Simulation summary

Calculations on Cs4Au2Cu2TeSe2S [P1] with PET-OMAD-S (machine-learned potential) yield a formation energy of -0.69 eV per atom.
Calculations on Mg6SSe4Te [C2/m] with PET-OMat-S (machine-learned potential) yield a formation energy of -1.17 eV per atom.
With HSE06, we obtain for Au2CaCl2O4Sr3 [Pm] a formation energy of -2.17 eV per atom.
Calculations on Ir4N5P3 [P1] with TPSS (remark: doubtful: it includes the strain energy of another functional's geometry) yield a formation energy of 0.11 eV per atom.
Calculations on CdS2Te2Zn3 [P3m1] with r2SCAN yield a formation energy of -0.69 eV per atom.
With SevenNet-l3i5 (machine-learned potential), we obtain for titanium chromium copper telluride (TiCr3CuTe8) [R3m] a formation energy of -0.35 eV per atom.
With PET-OMat-S (machine-learned potential), we obtain for Co2Pd3Ni intermetallic [P3m1] a formation energy of 0.06 eV per atom.
Calculations on a freestanding sheet of platinum vanadium telluride (PtV2Te6) [C2/m] (1-layer-thick film) with r2SCAN+D3(BJ) yield a formation energy of -0.30 eV per atom.
With MACE-MPA-0 (machine-learned potential), we obtain for CrPtNi3 intermetallic [C2/m] a formation energy of -0.07 eV per atom.
Calculations on cobalt zinc germanide (Co2ZnGe) [P4/mmm] with MACE-MPA-0 (machine-learned potential) yield a formation energy of -0.12 eV per atom.
Calculations on Co5CuAl6 intermetallic [Cmmm] with r2SCAN (remark: doubtful: it includes the strain energy of another functional's geometry) yield a formation energy of -0.51 eV per atom.
Calculations on Ba2BrC2 [C2/c] with r2SCAN yield a formation energy of -0.98 eV per atom.